{"formula": "a-InGaZnO4 cooled at a rate of 3 × 10¹² K/s", "case": "O atom (bonded to 1 In and 2 Ga; 2.83 Å from the defect) at interstitial H (charge -1; as H on metal; nearest metals Zn at 1.5 Å, Ga at 2.5 Å, Ga at 2.7 Å, In at 2.9 Å and Ga at 3.0 Å)", "xc": "HSE06 on r²SCAN geometries", "remark": "such values missed their lab check; a learned potential made the glass; usually not the lowest form at this charge; includes a lasting rearrangement of the glass", "¹⁷O quadrupole coupling C_Q (eQV_zz/h) [MHz]": 6.37}